Computed values

We ran r2SCAN+rVV10 with HSE06 band edges on Imm2 Cu2GeTe3(010) on Fm-3m KH(100) (remark: this method failed a lab check: a barrier's change between two metals on one substrate) and found that its electron barrier is 3.00 eV and its hole barrier is 1.51 eV. When a film of tetragonal Sn(110) on B2 NdHg(110), fit 2 is calculated with r2SCAN+rVV10, the work of separation is 1.75 J/m², the shortest distance across is 2.79 Å and the contact potential is 1.12 eV. When the GaSb/In₀.₆₂₅Al₀.₁₈₇₅Ga₀.₁₈₇₅As₀.₆₈₇₅Sb₀.₃₁₂₅ interface, (001) orientation, at the in-plane lattice constant of GaSb is calculated with HSE06 with spin–orbit coupling, the electron barrier from the first layer into the second is -0.547 eV, the hole barrier from the first layer into the second is 0.396 eV, the calculated first layer's gap is 0.589 eV and the calculated second layer's gap is 0.438 eV. We ran HSE06 with spin–orbit coupling on the GaP₀.₆₈₇₅As₀.₃₁₂₅/In₀.₁₈₇₅Al₀.₆₈₇₅Ga₀.₁₂₅P interface, (001) orientation, at the in-plane lattice constant of GaAs and found that its electron barrier from the first layer into the second is -0.272 eV, its hole barrier from the first layer into the second is 0.602 eV, its calculated first layer's gap is 1.66 eV and its calculated second layer's gap is 1.99 eV. We ran r2SCAN+rVV10 with HSE06 band edges on cubic MgS(100) with a corundum-type Cr₂O₃(0001) overlayer, fit 2 and found that its valence offset (film less substrate) is -1.85 eV and its conduction offset (film less substrate) is -1.14 eV. We ran r2SCAN with HSE06 band edges on an Al contact to ZnTe(110) (remark: this method failed a lab check: a barrier's change between two contacts on one III–V crystal; this method failed a lab check: a barrier's change between two nitrides or other such compounds on Si or Ge) and found that its electron barrier is 1.10 eV and its hole barrier is 0.854 eV. When an amorphous La₀.₉Ti₀.₁O₁.₅₅ gate dielectric on GaN is calculated with r2SCAN with hybrid band edges (remark: a learned potential made the glass), the hole barrier is 0.110 eV. When a film of mullite-type Bi₂Al₄O₉(001) on cubic SrTiO₃(100), fit 2 is calculated with r2SCAN+rVV10, the work of separation is 0.983 J/m², the shortest distance across is 2.01 Å and the interface dipole is -1.05 eV. When CaH₁₂Sr₆ in R3̄ is calculated with r²SCAN, the volume is 18.0 Å³/atom. When a film of tetragonal Ti₄O₅(101) on fcc Cu(100), fit 3 is calculated with r2SCAN+rVV10, the work of separation is 2.80 J/m², the shortest distance across is 2.35 Å and the contact potential is -1.27 eV. We ran r2SCAN+rVV10 with HSE06 band edges on a cubic TiN(100) contact on orthorhombic Ba₂ZnAs₂(010) (remark: this method failed a lab check: a barrier's change between two metals on one substrate) and found that its electron barrier is 0.295 eV and its hole barrier is 0.821 eV. We ran r2SCAN+rVV10 with HSE06 band edges on Zr(0001)/antifluorite-structured Li₂O(111) and found that its electron barrier is 4.04 eV. We ran r2SCAN+rVV10 on P63/mmc Re(10-10) on P-3m1 Sm2O2S(01-11) (remark: this method failed a lab check: work of separation) and found that its work of separation is 1.47 J/m². We ran r2SCAN+rVV10 on Cu(001)/TiO₂(110) (brookite type) and found that its spacing is 1.67 Å. We ran r2SCAN+rVV10 with HSE06 band edges on P42/nmc HgI2(001) on Pnma Ca2Sn(100) and found that its valence offset (film less substrate) is -1.77 eV and its conduction offset (film less substrate) is -0.378 eV. When a film of cubic Ir(100) on tetragonal InGaP₂(112) [zincblende (110)] is calculated with r2SCAN+rVV10, the shortest distance across is 2.27 Å and the interface dipole is 1.44 eV. We ran r2SCAN+rVV10 with HSE06 band edges on P4/mmm K2PdCl4(100) on F-43m InP(111)B, fit 2 and found that its valence offset (film less substrate) is -2.08 eV and its conduction offset (film less substrate) is -0.413 eV. When Pd(111) on LiTaO3(11−20) (lithium niobate structure) is calculated with r2SCAN+rVV10, the spacing is 1.72 Å. We ran r2SCAN+rVV10 on a film of rhombohedral Bi(011̄2) on monoclinic La₂SiO₅(100) and found that its shortest distance across is 2.27 Å and its interface dipole is 0.997 eV. When a film of body-centered cubic W(110) on hexagonal BaAgSb(112̄0), fit 2 is calculated with r2SCAN+rVV10, the shortest distance across is 2.67 Å and the interface dipole is 1.85 eV. We ran r2SCAN+rVV10 on a film of B1 MgO(100) on trigonal BaMg₂P₂(101̄1) and found that its work of separation is 0.510 J/m², its shortest distance across is 2.09 Å and its interface dipole is -0.132 eV. We ran r2SCAN+rVV10 on a film of rhombohedral RbDyO₂(101̄4) on rhombohedral Al₂O₃(112̄3) and found that its work of separation is 1.88 J/m², its shortest distance across is 1.75 Å and its interface dipole is -2.23 eV. We ran r2SCAN+rVV10 on a film of cubic Ir(111) on body-centered cubic Nb(111) and found that its work of separation is 4.96 J/m², its shortest distance across is 2.50 Å and its contact potential is 1.72 eV. We ran r2SCAN+rVV10 on a film of hexagonal PrBr₃(101̄0) on cubic InP(110) and found that its work of separation is 0.229 J/m², its shortest distance across is 2.77 Å and its interface dipole is -0.0623 eV.